Calculated properties

We ran r2SCAN on hexagonal Ca₃OsN₃ [No. 176] and found that its field gradient Vzz (Ca) is 3.80 ×10²¹ V/m², its field gradient's asymmetry (Ca) is 0.30, its quadrupole coupling size (Ca) is 3.74 MHz, its highest NQR line (Ca) is 0.795 MHz, its field gradient Vzz (N) is 0.80 ×10²¹ V/m² and its field gradient's asymmetry (N) is 0.63.